[DFT-PBEsol] Fe3RhCo2 (space group P4/mmm): density of states N(E) averaged over approximately EF ± 0.2 eV = 0.869 states/eV per atom, spin polarization near the Fermi level = -62.32 %, GH = 89.49 GPa, Young's modulus (Voigt–Reuss–Hill average) = 236.6 GPa, second-order elastic constant C11 = 291.6 GPa, second-order elastic constant C12 = 173.1 GPa
[r2SCAN+rVV10] ZrMo2SiC4 (11-20) surface (space group P3m1), 8.5 Å thin film: density of states N(E) averaged over approximately EF ± 0.2 eV = 0.420 states/eV per atom
[DFT-HSE06] Ga7Al3 (100) surface (space group C2/m), 14.8 Å thin film: density of states N(E) averaged over approximately EF ± 0.2 eV = 0.347 states/eV per atom
[DFT-PBEsol] Np2Ni2In (100) surface (space group P4/mbm), 3.5 Å thin film (remark: not the ground state): density of states N(E) averaged over approximately EF ± 0.2 eV = 3.615 states/eV per atom, spin polarization near the Fermi level = 84.40 %